DFT results

Task: estimate the r²SCAN+rVV10 result for a substrate-free HfO<sub>2</sub> film 6 cation layers thick, cut parallel to the (001) plane of the antipolar Pbca crystal (indexed on a 10.0 × 5.2 × 5.0 Å cell, bare, doped with 1 Ti for Hf per 52 Å² cell, dopants in the middle layers) (remark: not checked against measurements).
Answer: ECN_av(Ti) 5.6, mean Ti bond distance 2.006 Å, mean Bader charge q<sub>B</sub> of titanium 2.33 e and average change in host bond vectors far from the dopant sites 0.01 Å